First-principles data

With PBEsol, we obtain for the band of the Hf-O stretch of O bonded to Hf and La (mixed with the motion of the slab's own bonds; one mode per cell) at the reacting site after the step La-O-H* + Hf(NMe2)4 → La-O-Hf(NMe2)3* + HNMe2 (earlier: LaCp3 binds at O-H and loses Cp as CpH, then H2O replaces the grafted group's Cp with OH, releasing CpH (twice)) on α-cristobalite SiO2(101) with 4.9 single silanols per nm² (1.6 nm² cell) (remark: not checked against measurements; another conformer than in r2SCAN+rVV10; other bonds also changed, which the equation doesn't show; the product may have lower forms; less sure, as it couples to atoms that were held) an infrared intensity per cell for polarization perpendicular to the surface of 190 km/mol.